compound, space group, case, functional, result
cubic K6MgH8, Fm-3m, -, r²SCAN, V/N 21 Å3/atom
Cs2BeO2, P21/c, (010) surface, r²SCAN, surface energy γ 0.2 J/m2
rhombohedral SrCeN2, R-3m, -, r²SCAN, net spin moment 0.0 μB/atom
tetragonal lithium indate, -, -, AFQMC on the volume (with the RPA's size correction), AFQMC bulk modulus 99.6 GPa; AFQMC equilibrium volume 10.85 Å3/atom; AFQMC volume correction -0.5 %
cubic SrVO3, Pm-3m, -, r²SCAN, net spin moment 0.2 μB/atom
hexagonal Zr5NiSb3, P63/mcm, -, r²SCAN, V/N 21 Å3/atom
monoclinic RbFeSi2O6, C2/c, -, derived from the RPA on the spins' coupling (on r²SCAN+U's orbitals), EFM − E_AFM for the lowest antiparallel configuration (RPA) 18 meV per magnetic atom
hexagonal dipotassium diselenide, P-62m, -, HSE06, calculated energy band gap 1.7 eV